Computed values

[optB88-vdW//rev-vdW-DF2] elementary step Si3H8* → SiH3SiHSiH3* + H* on the Si termination of NbSi2(10-12) at 9.1 nm⁻² Cl precoverage, cell cross-section 1.53 nm^2 (remark: not checked against measurements; the surface itself rearranges; an adsorbed state may be short-lived; it may split as it lands; the layer rearranges into a lower form than its reference; the layer rearranges into a higher form than its reference, and a lower one may exist; the layer has a lower arrangement that the search missed; the search may have missed a lower arrangement of the layer; may include a further rebuilding of the surface): ΔE_r (each adsorbed species calculated separately) = 0.25 eV
[rev-vdW-DF2] the reaction SiH4* → SiH3* + H* on Ir(211) precovered with 1.6 hfac per nm², 1.82 nm² cell, hfac: hexafluoroacetylacetonate (remark: this method missed its lab check on clean surfaces' barriers; it may split as it lands; the saddle is mainly another motion than the bond's breaking; a reactant or product has no intact minimum): forward barrier E_a,fwd, referenced to the adsorbed reactant = 0.18 eV
[DD-PBE0 on HSE06 geometries] wurtzite GaN (space group P6_3mc, No. 186), Mn-Be pair (Mn_Ga–Be_i), spin-5/2 center with charge +1, near-Cs symmetry: total net spin on beryllium atoms = 0.03 electrons, total net spin on gallium atoms = 0.12 electrons, total net spin on manganese atoms = 4.47 electrons, total net spin on nitrogen atoms = 0.38 electrons
[ωB97M-V//ωB97X-D3(BJ)] gas-phase dissociation WCl5(NEt2)⁻ → WCl5⁻ + NEt2 (remark: not checked against measurements; far from the other functionals): dissociation energy at 0 K = 2.26 eV
[PBEsol on HSE06 geometries] zinc-blende SiGe (space group F-43m), Ni on Si's site, an ordered alloy, charge -2, spin 1, about C3v symmetry, nucleus: Ni with 4 Ge at 2.33 Å, part of the defect and with the most spin (remark: transition-metal guests' couplings missed their lab check; not a gapped ground state in this method; the orbital term is left out, and may be large): axial nickel-61 hyperfine coupling constant b (convention A∥ = a + 2b) = 3.46 MHz
[optB88-vdW//rev-vdW-DF2] reaction Rh(CH2CHCHCH2)(Cp)* → Rh(cyclo[CCHCHCHCH])(CH2CHCHCH2)* + H* on Rh(111) precovered with 5.7 NH per nm², cell cross-section 1.57 nm^2 (remark: the same calculation in rev-vdW-DF2 missed its lab check on clean surfaces' barriers): transition-state energy referenced to the vapor-phase reactant = -0.52 eV, transition-state destabilization relative to the clean surface, both energies referenced to the gas (positive = less stable) = 1.70 eV
[r2SCAN meta-GGA] α-Al2O3, F-for-O substitution (FO), total spin moment of 1 μB in the 0 charge state and 0 μB in the -1 charge state (remark: one charge is never the lowest (negative U); it has rearranged away from the named sites; such values missed their lab check): relaxation energy in charge state 0, from the equilibrium geometry of charge state -1 = 2.64 eV
[r²SCAN ΔSCF on r²SCAN+rVV10 geometries] hydroxylated m-HfO2(-111) slab with 2.3 singly coordinated and 2.3 bridge-bonded OH groups per nm² of surface, surface O atom (bonded to 3 Hf, and to Ti of the adsorbate; 1.3 Å below the adsorbate-free surface's top heavy atom) beside intact adsorbed Ti(OMe)4, adsorbed at an areal density of 0.76/nm² (remark: its lab check passed, but had no case like this; a bond of the surface opens): O 1s core ionization energy (relative to the vacuum level of the surface with no adsorbate, calibrated using one experimental peak) = 535.69 eV, O 1s core-level shift with respect to the substrate line = 0.49 eV, O 1s core-level shift excluding final-state screening, relative to the same line of the substrate = 0.51 eV, O 1s XPS shift due to final-state effects, measured from the substrate's own peak = -0.02 eV
[r2SCAN meta-GGA] Pt-doped Σ7 (21-30)[0001] symmetric tilt grain boundary of hcp Ru, 1 solute atom per 0.61 nm² (remark: not checked against measurements; the host has moments that may be an artifact): free surface segregation energy E_seg (bulk Ru substitutional reference, as-cleaved solute site, exothermic negative) = -0.68 eV
[DFT-LDA] (111) MgO/ZnO superlattice in the rock-salt structure, alternating 2 and 2 cation layers, zero stress, space group R-3m, pseudocubic axes with a ≤ b ≤ c (remark: not checked against measurements): unit cell parameter a = 4.190 Å, unit cell parameter b = 4.190 Å, length of lattice vector c = 4.190 Å, V/Z = 18.39 Å³, largest absolute difference between a cell angle and 90° = 0.1 °
[r2SCAN meta-GGA] amorphous In-Ga-Zn-O (In:Ga:Zn = 3:1:1), O atom (bonded to 2 In, 1 Ga and 1 Zn; 3.59 Å from the defect) at an O vacancy holding two H (charge +2; as one H on metal and a hydroxyl; the missing O was bonded to 3 In and 1 Zn; nearest metals In at 2.1 Å, In at 2.2 Å, Zn at 2.7 Å, In at 2.7 Å and Zn at 2.9 Å) (remark: not checked against measurements; a learned potential made the glass; without the cell's charged background, about 0.2 eV higher per unit of positive charge; with the core hole its sign may differ): initial-state chemical shift of the O 1s binding energy from its mean in the defect-free film = -0.06 eV, initial-state contribution to the O 1s binding energy shift, referenced to the same atom with no defect present = 0.02 eV
[HSE06 hybrid DFT] HfZrO4 (space group Pc, No. 7), Mg-W pair (MgHf–WHf), polar orthorhombic phase, Hf and Zr in alternate (001) planes, charge +1, spin 1/2, about C1 symmetry, nucleus: W with 7 O at 1.77 to 2.27 Å, part of the defect, 3.77 Å from the atom with the most spin (remark: transition-metal guests' couplings missed their lab check; the PAW potential made test molecules' isotropic parts too large; the isotropic part lacks core polarization; in a test radical the isotropic part was over 25% off the all-electron value): tungsten-183 isotropic HFCC = -0.66 MHz